First-principles data

Formula, Space group, Case, Functional, Remark, Highest-frequency Γ mode without LO–TO splitting [cm⁻¹]
orthorhombic KNa2P, #59, -0.75% equibiaxial strain in (001), PET-OMAD-S (machine-learned potential), without LO-TO splitting, 236